Simulation summary

crystal, case, functional, O–H bond length for the most positively charged H [angstrom], E_ZPE [kJ/mol], co-ordination number of the yttrium centre
aqueous [YCl(OH)(H2O)6]⁺, "dodecahedral, singlet", B3LYP-D4/C-PCM with no outer waters, 0.970, 411.1, 8